Calculated properties

## Zr2Rh (I4/mcm)
r2SCAN meta-GGA results
E<sub>f</sub>: -0.6 eV atom⁻¹

## ordered Ga<sub>1.5</sub>Al<sub>0.5</sub>O<sub>3</sub> (R3, No. 146), Hg<sub>Ga</sub> center (site 3 of 3), 1 in 12
DFT-LDA results
remark: doubtful: it includes the strain energy of another functional's geometry
substitution energy E<sub>sub</sub>: 6.3 eV

## Al<sub>2</sub>TaTi (Pmmm, No. 47), Mo<sub>Ta</sub> center, 1 in 8
PET-MAD-S 1.6 (machine-learned potential) results
substitution energy E<sub>sub</sub>: 0.2 eV

## InN<sub>3</sub>Sc<sub>2</sub> (P-3m1, No. 164), (10-10)-oriented surface, 5.6 Å film
DFT (PBEsol) results
remark: doubtful: it includes the strain energy of another functional's geometry
specific surface energy: 2.8 J/m^2

## ordered CdTe<sub>0.5</sub>Se<sub>0.5</sub> (P-4m2, No. 115)
HSE06@PBE results
calculated VBM–CBM gap: 1.2 eV

## PdAs2 (Pa-3), (001) surface, 12.0 Å film
r2SCAN meta-GGA results
⟨d<sub>NN</sub>⟩: 2.438 Å
film thickness t from the outermost nuclear positions: 10.17 Å
shortest interatomic distance d<sub>min</sub>: 2.421 Å

## GeSi2N4 (P21/m), (010) surface, 4.4 Å film
PBE+D3(BJ) results
EA: 5.3 eV

## Hf<sub>3</sub>SSe<sub>5</sub> (Cm, No. 8), sheet, 2 layers
PET-OMat-S+D3(BJ) (machine-learned potential) results
cleavage energy E<sub>cl</sub>: 0.4 J/m^2

## ordered Ga<sub>0.25</sub>Al<sub>0.75</sub>Sb (P1, No. 1), neutral Sb<sub>Al</sub> center (site 3 of 3), 32-atom cell, from the pure elements
DFT (PBE) results
energy of formation: 1.7 eV

## AlGaInP<sub>3</sub> (Cm, No. 8), neutral Vac<sub>P</sub> center (next to 1 Al, 2 Ga and 1 In), under +1.6% of biaxial strain in the (100) plane (on the ordered crystal's own axes), 36-atom cell, from the pure elements
DFT-LDA results
remark: doubtful: it includes the strain energy of another functional's geometry
energy of formation: 3.4 eV

## half-Heusler CoSbZr (F-43m, No. 216), (110)-oriented surface, 6.5 Å film
r2SCAN meta-GGA results
E<sub>vac</sub> − E<sub>F</sub>: 4.0 eV

## CuO<sub>2</sub>Zn (P3m1, No. 156)
r2SCAN meta-GGA results
DOS within ~0.4 eV of E<sub>F</sub>: 0.687 states/eV per atom

## Al2AsSb (P1), neutral As-on-Sb antisite (site 3 of 3), 24-atom cell, from the pure elements
MACE-MPA-0 (machine-learned potential) results
energy of formation: -0.7 eV

## ordered In<sub>0.75</sub>Ga<sub>0.25</sub>P<sub>0.125</sub>As<sub>0.875</sub> (Pm, No. 6), Mg<sub>Ga</sub> center (next to 3 As and 1 P), 1 in 4
DFT (PBEsol) results
substitution energy E<sub>sub</sub>: 0.2 eV

## CuPt-ordered Al<sub>0.5</sub>Ga<sub>0.5</sub>As, (11-20)-oriented surface, 4.0 Å film
r2SCAN meta-GGA results
remark: doubtful: it includes the strain energy of another functional's geometry
specific surface energy: 0.6 J/m^2

## NaCl-type CsI
HSE06@PBE results
calculated VBM–CBM gap: 4.9 eV
lab value: CsI (Pm-3m): band gap = 6.4 eV

## GaO<sub>6</sub>Sc<sub>3</sub> (R-3, No. 148)
DFT (PBEsol) results
D<sub>calc</sub>: 4.300 g cm⁻³
⟨d<sub>NN</sub>⟩: 2.026 Å
a: 5.251 Å
unit-cell edge length c: 14.58 Å
average distance between Sc and its 6 nearest neighbours: 2.127 Å
average distance between Ga and its 6 nearest neighbours: 2.012 Å

## Mo<sub>2</sub>S<sub>6</sub>W (Cm, No. 8)
PBE+D3(BJ) results
mean atomic volume: 17 Å³/atom

## Co<sub>3</sub>Ru<sub>4</sub> (R-3m, No. 166)
SevenNet-l3i5 (machine-learned potential) results
remark: without LO-TO splitting
top zone-centre optical mode: 323 cm^-1

## Au<sub>3</sub>In, (100) film, about 7 Å thick, with Cd for the outermost Au
r2SCAN meta-GGA results
E<sub>vac</sub> − E<sub>F</sub>: 4.0 eV

## Ba<sub>4</sub>O<sub>12</sub>SnZr<sub>3</sub> (P4/mmm, No. 123), neutral Vac<sub>O</sub> center (site 2 of 5), 40-atom cell
DFT-LDA results
calculated largest spacing between adjacent energy levels near the Fermi level: 2.059 eV
calculated HOMO-LUMO energy gap ΔE<sub>HL</sub>: 0.000 eV

## AlMoRu<sub>2</sub> (Fm-3m, No. 225), Ga<sub>Al</sub> center, 1 in 8
DFT (PBE) results
substitution energy E<sub>sub</sub>: 0.7 eV

## BiSbTe<sub>3</sub>, sheet
HSEsol results
EA: 4.3 eV

## Fe<sub>2</sub>Ta (Fd-3m, No. 227)
r2SCAN meta-GGA results
DOS within ~0.4 eV of E<sub>F</sub>: 0.948 states/eV per atom
spin polarisation in the vicinity of the Fermi level: 12.17 %
largest atomic spin magnetic moment: 2.146 μB